formula; symmetry; functional; K0 [GPa]
Ca2LuPt7P3; I-4m2; PBEsol; 164
CdBe4S3Te2; Imm2; PBEsol; 72